Computed values

compound, symmetry, system, functional, result
Mn2Bi3, -, "thin (0001)-oriented layer, about 9 Å thick, with chromium in place of the outermost manganese", DFT (PBEsol), average distance from each atom to its closest neighbor 2.710 Å; thickness between the outermost atoms 8.413 Å; nearest-neighbor distance between a substituted site and the rest of the film 2.691 Å
defect chalcopyrite HgAl2Te4, -, "In dopant on an Al site (site 2 of 2), 1/10 substitution", r2SCAN meta-GGA, unit-cell parameter a 6.226 Å; lattice constant c 12.00 Å; ⟨d⟩ from the doped site to its 4 NNs 2.811 Å; relative change in volume per atom 0.758 %
La2Pd2Zn, "C2/m, monoclinic", -, HSE12, computed energy band gap 0.00 eV
Y2Sc5InN8, "R3m, rhombohedral", -, DD-r²SCANH, computed width of the largest electronic gap close to E_F 1.239 eV; computed electronic gap between occupied and empty levels 1.239 eV